Calculated properties

Calculations on Ru2Al3Ga (C2) with PBEsol yield a shear modulus (Hill average) of 106.2 GPa, a Young's modulus (Hill average) of 266.4 GPa, a Poisson's ratio (Hill average) of 0.255, a longitudinal speed of sound in a polycrystal of 6.752 km/s, a transverse speed of sound in a polycrystal of 3.872 km/s and an elastic Debye temperature of 534.0 K.
With MACE-MPA-0 (machine-learned potential), we obtain for Y2Si2Se7 (C2/m) a shear modulus (Hill average) of 13.60 GPa, a Young's modulus (Hill average) of 35.97 GPa, a Poisson's ratio (Hill average) of 0.323, a longitudinal speed of sound in a polycrystal of 3.584 km/s, a transverse speed of sound in a polycrystal of 1.833 km/s and an elastic Debye temperature of 198.2 K.
Calculations on Ga2Ir2Fe2TiZr (P-4m2) with MACE-MPA-0 (machine-learned potential) yield a shear modulus (Hill average) of 69.19 GPa, a Young's modulus (Hill average) of 183.5 GPa, an elastic constant C11 of 288.8 GPa, an elastic constant C12 of 89.27 GPa, an elastic constant C13 of 156.1 GPa and an elastic constant C33 of 205.7 GPa.
With SevenNet-0 (machine-learned potential), we obtain for CuBa2H6 (I4/mmm) a shear modulus (Hill average) of 15.13 GPa, a Young's modulus (Hill average) of 40.36 GPa, an elastic constant C11 of 53.23 GPa, an elastic constant C12 of 33.75 GPa, an elastic constant C13 of 32.43 GPa and an elastic constant C33 of 61.18 GPa.